Computed values

tetragonal Al4CuRh in #97, +1% uniaxial strain along [001] by DFT-PBEsol -> atomic volume 15.0 Å³/atom